First-principles data

Q: What does PBEsol give for orthorhombic Cd1 Hf6 Si1 Zn4 (Cmmm)?
A: The lowest zone-centre optic mode frequency (negative when imaginary) is 81.30 cm-1.

Q: What does HSE06+BSE give for orthorhombic C₄H₁₂Sn (Pnma)?
A: The refractive index n at 589 nm with electron-hole interaction is 1.720.

Task: estimate the rev-vdW-DF2 result for Zr3S2Te2Se2 (P1) (P1 order with 67% unlike pairs).
Answer: electronic density of states near the Fermi level (within about 0.4 eV) 0.182 states/eV per atom

Q: What does r2SCAN give for tetragonal Co1 Ir1 Pt1 Ti1 (P4₂22)?
A: The net magnetic moment μ is 0.47 μB/atom.

Q: What does SCAN+rVV10 give for monoclinic As3 Ga1 In4 N2 (Cm) (remark: doubtful: it includes the strain energy of another functional's geometry)?
A: The formation energy is -0.08 eV per atom.

Q: What does PBEsol give for LaYTa2O8 (C2)?
A: The harmonic mean of the directional hole effective masses is 2.083 m₀.

Q: What does HSE06 give for orthorhombic Au1 Ba1 Zn1 (Cmcm)?
A: The volume is 28.7 Å³ per atom.

Q: What does r2SCAN give for orthorhombic Co1 Fe1 Si1 (Pnma)?
A: The electronic density of states near the Fermi level (within about 0.4 eV) is 0.625 states/eV per atom, the spin polarization near the Fermi level is -45.02 % and the maximum site-projected spin moment is 2.619 μB.

Task: estimate the LDA result for tetragonal La1 Mn1 N1 P1 (P4/nmm) (remark: doubtful).
Answer: GH 94.19 GPa, E_Hill 241.7 GPa, elastic stiffness coefficient c11 299.1 GPa, elastic stiffness coefficient c12 126.2 GPa, elastic stiffness coefficient c13 121.0 GPa and elastic stiffness coefficient c33 339.6 GPa

Q: What does r2SCAN give for K4OBr2 (I4/mmm) (+1% uniaxial strain along [110])?
A: The ΔE vs. the undeformed cell is 0.180 meV atom⁻¹ and the uniaxial stress (+ tensile, − compressive) is 0.226 GPa.

Q: What does r2SCAN give for orthorhombic Hg2 S6 Se1 Te1 Zn6 (Imm2) (+0.8% biaxial strain in the (001) plane)?
A: The harmonic mean of the directional hole effective masses is 0.295 m₀, the ΔE vs. the undeformed cell is 0.589 meV atom⁻¹ and the average of the two in-plane principal stresses (tension taken as positive) is 0.560 GPa.

Q: What does HSE06 give for cubic lutetium dodecaboride (Fm-3m)?
A: The volume is 7.9 Å³ per atom.